DFT results

- W₃VB₄ [Pmm2]: DFT (r2SCAN) V 3d PDOS per atom integrated over occupied states 3.9, occupied V 3d band center relative to the Fermi level -2.86 eV, W 5d PDOS per atom integrated over occupied states 4.9, occupied W 5d band center relative to the Fermi level -4.29 eV, B 2p PDOS per atom integrated over occupied states 2.6, occupied B 2p band center relative to the Fermi level -5.87 eV
- BiLaF₆ [Amm2]: DFT (r2SCAN) La 5d PDOS per atom integrated over occupied states 0.9, band center ε_5d − E_VBM of occupied La states -2.91 eV, La 4f PDOS per atom integrated over occupied states 0.2, band center ε_4f − E_VBM of occupied La states -2.12 eV, Bi 6s PDOS per atom integrated over occupied states 1.9, band center ε_6s − E_VBM of occupied Bi states -6.83 eV
- Sc12Ni5Bi [Immm]: DFT (r2SCAN) Sc 3d PDOS per atom integrated over occupied states 1.9, occupied Sc 3d band center relative to the Fermi level -1.50 eV, Ni 3d PDOS per atom integrated over occupied states 8.9, occupied Ni 3d band center relative to the Fermi level -2.31 eV, Bi 6s PDOS per atom integrated over occupied states 1.7, occupied Bi 6s band center relative to the Fermi level -11.79 eV
- HfPd2 [I4/mmm]: DFT (r2SCAN) Hf 5d PDOS per atom integrated over occupied states 2.8, occupied Hf 5d band center relative to the Fermi level -2.64 eV, Pd 4d PDOS per atom integrated over occupied states 9.2, occupied Pd 4d band center relative to the Fermi level -3.16 eV
- Th6RuSn2 [P-62m]: DFT (r2SCAN) Sn 5s PDOS per atom integrated over occupied states 1.3, occupied Sn 5s band center relative to the Fermi level -7.35 eV, Sn 5p PDOS per atom integrated over occupied states 2.7, occupied Sn 5p band center relative to the Fermi level -2.11 eV
- C₁₄H₁₂N₂S₄ [P2₁/c]: r2SCAN+rVV10 C 2p PDOS per atom integrated over occupied states 2.8, band center ε_2p − E_VBM of occupied C states -5.10 eV, H 1s PDOS per atom integrated over occupied states 0.7, band center ε_1s − E_VBM of occupied H states -6.21 eV, N 2p PDOS per atom integrated over occupied states 3.5, band center ε_2p − E_VBM of occupied N states -3.76 eV
- Ag₃Ni₂La₄ [P2/m]: DFT (r2SCAN) La 5d PDOS per atom integrated over occupied states 2.4, occupied La 5d band center relative to the Fermi level -1.86 eV, La 4f PDOS per atom integrated over occupied states 0.2, occupied La 4f band center relative to the Fermi level -1.62 eV, Ni 3d PDOS per atom integrated over occupied states 8.9, occupied Ni 3d band center relative to the Fermi level -1.90 eV
- Ga₂Ce [P6/mmm]: DFT (r2SCAN) Ga 4p PDOS per atom integrated over occupied states 2.2, occupied Ga 4p band center relative to the Fermi level -2.32 eV
- Sn₃Bi₂Te₆ [R-3m]: r2SCAN+rVV10 Bi 6s PDOS per atom integrated over occupied states 2.0, band center ε_6s − E_VBM of occupied Bi states -11.30 eV, Bi 6p PDOS per atom integrated over occupied states 2.6, Sn 5s PDOS per atom integrated over occupied states 1.9, band center ε_5s − E_VBM of occupied Sn states -6.32 eV, Sn 5p PDOS per atom integrated over occupied states 2.0
- Tc₂VO₉ [Cmc2₁]: r2SCAN+rVV10 V 3d PDOS per atom integrated over occupied states 3.0, band center ε_3d − E_VBM of occupied V states -3.75 eV, Tc 4d PDOS per atom integrated over occupied states 4.2, band center ε_4d − E_VBM of occupied Tc states -6.59 eV, O 2p PDOS per atom integrated over occupied states 4.6, band center ε_2p − E_VBM of occupied O states -4.23 eV
- TcRb₂I₅Br [I4mm]: r2SCAN+rVV10 Rb 4p PDOS per atom integrated over occupied states 6.0, band center ε_4p − E_VBM of occupied Rb states -10.34 eV, Tc 4d PDOS per atom integrated over occupied states 5.6, band center ε_4d − E_VBM of occupied Tc states -2.98 eV, I 5p PDOS per atom integrated over occupied states 5.4, band center ε_5p − E_VBM of occupied I states -1.74 eV
- Sr3Au3Si [C2/m]: DFT (r2SCAN) Au 5d PDOS per atom integrated over occupied states 9.8, occupied Au 5d band center relative to the Fermi level -4.77 eV, Si 3p PDOS per atom integrated over occupied states 3.7, occupied Si 3p band center relative to the Fermi level -2.30 eV